First-principles data

With PET-MAD-S 1.6 (machine-learned potential), we obtain for substitutional Se on the N site (Se_N) in delta′-Ti₂N (1 in 10) an energy of substitution of 4.85 eV.